{"compound": "monoclinic PtNi3Si4", "space_group": "Pm", "method": "PBEsol", "volume per atom [A^3/atom]": 12.6}
{"compound": "monoclinic BaCaSb4", "space_group": "Pm", "method": "PBEsol", "shortest Sb–X distance (X in the first shell) [Å]": 2.934, "longest center-to-vertex distance in the Sb coordination polyhedron [Å]": 3.629}
{"compound": "orthorhombic Pb3ZrSn2O9", "space_group": "Cmmm", "method": "r2SCAN", "average electron effective mass [mₑ]": 0.33}
{"compound": "orthorhombic PdIn3", "space_group": "Immm", "method": "LDA", "density of electronic states g(E) within roughly 0.2 eV on either side of the Fermi level [states/eV per atom]": 0.403}
{"compound": "rutile TiO2", "space_group": "P42/mnm", "system": "-3% biaxial strain in the (001) plane, other dimensions held", "method": "GFN1-xTB (tight binding)", "strain energy per atom [meV atom⁻¹]": 17.93, "mean in-plane stress (negative in compression) [GPa]": -11.32}
{"compound": "rhombohedral CaAl2ZrO6", "space_group": "R32", "method": "PBE", "volume per atom [A^3/atom]": 10.1}
{"compound": "tetragonal SiGe2C", "space_group": "P-4m2", "system": "[100] axis strained uniaxially by +1%", "method": "PET-MAD-S 1.6 (machine-learned potential)", "remark": "without LO-TO splitting", "highest Γ-point phonon frequency [cm⁻¹]": 582}
{"compound": "tetragonal Mn6Ga2CN", "space_group": "P4/mmm", "method": "rSCAN", "remark": "doubtful: it includes the strain energy of another functional's geometry", "formation enthalpy [eV atom⁻¹]": -0.21}